MgGa₂I₈ in #12 was studied in HSE06, where its calculated bandgap energy equals 2.78 eV.
CeTh₂N₄ in #55 was studied in HSE06, where its calculated bandgap energy equals 1.88 eV.
Within r2SCAN, SrPtSn3 in I4mm is found to have a calculated bandgap energy of 0.00 eV.
Within r2SCAN, Hf₂ON₂ in #1 is found to have a calculated bandgap energy of 2.53 eV.
Rb₂CaSi₄O₁₀ in #2 was studied in HSE06, where its calculated bandgap energy equals 6.04 eV.
Pd₆AuIn in #12 was studied in HSE06, where its calculated bandgap energy equals 0.00 eV.
Within r2SCAN, La₇Ru₂Ag₂ in #44 is found to have a calculated bandgap energy of 0.00 eV.
Within HSE06, SrPF in Cmcm is found to have a calculated bandgap energy of 0.00 eV.